Calculated properties

Task: estimate the r²SCAN result for a dilute Pt impurity in GaTi3C2 MAX phase.
Answer: solution enthalpy ΔH_sol of platinum -0.96 eV, E_sol(Pt) at the solubility limit 0.51 eV and change in crystal volume on incorporating a single platinum impurity -0.3 Å³

Q: What does r²SCAN give for a dilute Pt impurity in Hf3CN2 (Immm, #71)?
A: The solution enthalpy ΔH_sol of platinum is 2.50 eV, the E_sol(Pt) at the solubility limit is 3.35 eV and the change in crystal volume on incorporating a single platinum impurity is 17.4 Å³.

Task: estimate the r²SCAN result for a dilute Pt impurity in MoTi5N6 (C2/m, #12).
Answer: solution enthalpy ΔH_sol of platinum 4.05 eV, E_sol(Pt) at the solubility limit 4.75 eV and change in crystal volume on incorporating a single platinum impurity 5.7 Å³

Task: estimate the r²SCAN result for a dilute Pt impurity in Ta5N6 (P6_3/mcm, #193).
Answer: solution enthalpy ΔH_sol of platinum 3.12 eV, E_sol(Pt) at the solubility limit 3.58 eV and change in crystal volume on incorporating a single platinum impurity 7.6 Å³

Task: estimate the r²SCAN result for a dilute Pt impurity in Zr3C2 (R-3m, #166).
Answer: solution enthalpy ΔH_sol of platinum 0.10 eV, E_sol(Pt) at the solubility limit 2.51 eV and change in crystal volume on incorporating a single platinum impurity 17.1 Å³

Q: What does r²SCAN give for a dilute Pt impurity in Hf3YN4 (P6_3/mmc, #194)?
A: The solution enthalpy ΔH_sol of platinum is 1.89 eV, the E_sol(Pt) at the solubility limit is 2.88 eV and the change in crystal volume on incorporating a single platinum impurity is 1.6 Å³.

Q: What does r²SCAN give for a dilute Pt solute in Co6Ge2Si (Amm2)?
A: The solution enthalpy ΔH_sol of platinum is -0.29 eV, the E_sol(Pt) at the solubility limit is 0.54 eV and the change in crystal volume on incorporating a single platinum impurity is 6.5 Å³.

Q: What does r²SCAN give for a dilute Pt impurity in β-divanadium nitride (P-31m, #162)?
A: The solution enthalpy ΔH_sol of platinum is 2.60 eV, the E_sol(Pt) at the solubility limit is 3.39 eV and the change in crystal volume on incorporating a single platinum impurity is 4.8 Å³.

Task: estimate the r²SCAN result for a dilute Pt impurity in Hf6ScN8 (Fm-3m, #225).
Answer: solution enthalpy ΔH_sol of platinum 1.26 eV, E_sol(Pt) at the solubility limit 2.00 eV and change in crystal volume on incorporating a single platinum impurity 8.0 Å³

Task: estimate the r²SCAN result for a dilute Pt impurity in Ti5Si4 (P4_12_12, #92).
Answer: solution enthalpy ΔH_sol of platinum -0.82 eV, E_sol(Pt) at the solubility limit 0.79 eV and change in crystal volume on incorporating a single platinum impurity -3.8 Å³

Task: estimate the r²SCAN result for a dilute Pt impurity in Cr3Si-type Nb3Si.
Answer: solution enthalpy ΔH_sol of platinum -2.44 eV, E_sol(Pt) at the solubility limit -0.43 eV and change in crystal volume on incorporating a single platinum impurity 3.3 Å³

Q: What does r²SCAN give for a dilute Pt impurity in GaHf2N (P6_3/mmc, #194)?
A: The solution enthalpy ΔH_sol of platinum is -1.06 eV, the E_sol(Pt) at the solubility limit is 0.86 eV and the change in crystal volume on incorporating a single platinum impurity is 0.8 Å³.

Q: What does r²SCAN give for a dilute Pt solute in FeB-type TiSi (Pnma)?
A: The solution enthalpy ΔH_sol of platinum is -0.20 eV, the E_sol(Pt) at the solubility limit is 1.41 eV and the change in crystal volume on incorporating a single platinum impurity is 7.2 Å³.

Q: What does r²SCAN give for a dilute Pt impurity in Co8Mn3Si5 (Pm-3m, #221)?
A: The solution enthalpy ΔH_sol of platinum is -0.37 eV, the E_sol(Pt) at the solubility limit is 0.72 eV and the change in crystal volume on incorporating a single platinum impurity is 8.5 Å³.

Task: estimate the r²SCAN result for a dilute Pt solute in Co8Pd (I4/mmm).
Answer: solution enthalpy ΔH_sol of platinum -0.56 eV, E_sol(Pt) at the solubility limit -0.09 eV and change in crystal volume on incorporating a single platinum impurity 0.6 Å³

Q: What does r²SCAN give for a dilute Pt impurity in Co4Fe5Ge (C2/m, #12)?
A: The solution enthalpy ΔH_sol of platinum is -0.48 eV, the E_sol(Pt) at the solubility limit is 0.50 eV and the change in crystal volume on incorporating a single platinum impurity is 7.1 Å³.

Q: What does r²SCAN give for a dilute Pt impurity in NiCo3Si8 (Pm-3m, #221)?
A: The solution enthalpy ΔH_sol of platinum is -1.34 eV, the E_sol(Pt) at the solubility limit is 0.07 eV and the change in crystal volume on incorporating a single platinum impurity is 8.5 Å³.

Task: estimate the r²SCAN result for a dilute Pt impurity in Hf6CN2 (P-31m, #162).
Answer: solution enthalpy ΔH_sol of platinum 0.34 eV, E_sol(Pt) at the solubility limit 2.97 eV and change in crystal volume on incorporating a single platinum impurity 17.8 Å³

Q: What does r²SCAN give for a dilute Pt impurity in marcasite-type ruthenium dinitride?
A: The solution enthalpy ΔH_sol of platinum is 0.63 eV, the E_sol(Pt) at the solubility limit is 0.70 eV and the change in crystal volume on incorporating a single platinum impurity is 1.2 Å³.

Q: What does r²SCAN give for a dilute Pt solute in Co3Ga (P63/mmc)?
A: The solution enthalpy ΔH_sol of platinum is -0.69 eV, the E_sol(Pt) at the solubility limit is 0.44 eV and the change in crystal volume on incorporating a single platinum impurity is 3.3 Å³.